HSE06 on r²SCAN geometries predicts that a Ga atom (bonded to 4 O; 3.05 Å from the defect) at an O vacancy holding one H (charge -1; as H on metal; the missing O was bonded to 1 Ga and 2 Zn; nearest metals Ga at 1.8 Å, Zn at 2.1 Å, Zn at 2.6 Å, In at 2.9 Å and Ga at 3.1 Å) in amorphous InGaZnO4 of low density (5.53 g/cm³) (remark: such values missed their lab check; a learned potential made the glass; the structure isn't a minimum in HSE06; it may ionize in a larger cell; metals trap two of the electrons, and in HSE06 such forms are almost never as stable as charge +1; includes a lasting rearrangement of the glass) has a ⁷¹Ga quadrupole coupling C_Q (eQV_zz/h) of -13.2 MHz.

HSE06 hybrid DFT predicts that the point defect Ca_Ga in wurtzite GaN (P63mc) (energetically preferred configuration in each charge state) (remark: not checked against measurements) has a relaxation volume in charge state +1 with the Fermi level at the valence band maximum of 12.3 Å3, a charge-state +1 relaxation volume, Fermi level pinned to the conduction band edge of 18.4 Å3, a formation energy shift per percent of tensile biaxial (001) strain, q = +1, at E_F = E_V of -276 meV/%, a dE_f/dε for uniaxial stress ∥ [100] (ε > 0 in tension, q = +1, E_F = E_VBM, min. over orientations) of -95 meV/% and a formation energy change per unit tensile strain under [100] uniaxial stress, highest value over orientations, q = +1, E_F at the valence band maximum of -92 meV/%.